DFT results

DFT-LDA gives polar o-HfO₂ with 3.12% of the cations replaced by Pb and 1.56% of the O sites left vacant as compensation (stress-free, one quasi-random Hf31PbO63 cell, uniform polarization reversal with the polar and spacer layers swapping roles) (remark: not checked against measurements) an energy of the polarization-reversed state with respect to the starting state, for a fixed dopant arrangement of 27.2 meV per formula unit and a ½ΔP on switching, c-axis component of 53.7 μC/cm².
harmonic transition-state theory on RPBE//rev-vdW-DF2 predicts that the reaction MoI4* + Si* → MoI3* + SiI* on Si-terminated hexagonal MoSi2(10-11) (remark: the surface itself rearranges; a lower path, on which other bonds change too, may exist) has a log10 of the forward rate constant in s⁻¹ at 200 °C, per site at unit coverages of 3.8, a log10 of the forward rate constant in s⁻¹ at 300 °C, per site at unit coverages of 5.3, a log10 of the forward rate constant in s⁻¹ at 400 °C, per site at unit coverages of 6.5 and a base-10 logarithm of the per-site reverse rate constant in s⁻¹ at 300 °C and unit coverages of 0.7.
B2GP-PLYP-D3(BJ)//ωB97X-D3(BJ) predicts that the gas-phase dissociative electron attachment e⁻ + Ti(OtBu)3 → Ti(OtBu)2⁻ + OtBu (remark: not checked against measurements; spin-contaminated) has an Eth (thermochemical, 0 K) of 4.36 eV.
r2SCAN+rVV10 gives a free-standing (112) film of 6 cation layers cut from anatase (I41/amd) TiO2 (with 2 H2O taken up on each face per 29 Å² cell) (remark: not checked against measurements; these methods wrongly put other TiO2 phases below rutile) a ΔE vs. bulk rutile (P42/mnm) + free H₂O at 0 K of -95.3 meV per cation and a bulk energy difference ΔE (parent crystal minus P42/mnm rutile) of -4.3 meV per cation.
rev-vdW-DF2 predicts that *CH₂CHCHCH₂O → *CH₂CHCCH₂O + *H over Ru(10-15) (remark: not checked against measurements) has a ΔE of reaction with adsorbates at infinite separation of -0.04 eV.
r2SCAN meta-GGA predicts that a freestanding 1.34 nm (110) film of molybdenum [No. 229] (6 atomic layers) has a relaxed interlayer distance between layers 1 and 2 from the top of 2.123 Å, a relaxed interlayer distance between layers 2 and 3 from the top of 2.245 Å and a relaxed interlayer distance between layers 3 and 4 from the top of 2.238 Å.
HSE06 hybrid DFT predicts that Sn on Ga's site with added H near the interface of amorphous Al2O3 on amorphous InGaZnO4 (0.6 Å into the amorphous InGaZnO4 from interface 1) (remark: one site in one model; includes a wider rearrangement of the stack; not checked against measurements) has an Eb(H) at constant q = +1 (vs. free H atom, Eb > 0 means bound) of 1.73 eV.
LAK on r2SCAN geometries gives an In atom (bonded to 5 O; 3.80 Å from the defect) at an O vacancy holding one H (charge -1; as H on metal; the missing O was bonded to 1 In, 1 Ga and 1 Zn; nearest metals Zn at 1.6 Å, Ga at 2.0 Å, In at 2.5 Å, Ga at 3.2 Å and Zn at 3.7 Å) in low-density non-crystalline InGaZnO₄ (mass density 4.75 g/cm³) (remark: such values missed their lab check, which had only other elements; a learned potential made the glass; metals trap two of the electrons, and in HSE06 such forms are almost never as stable as charge +1) an indium-115 quadrupolar coupling C_Q of 247 MHz.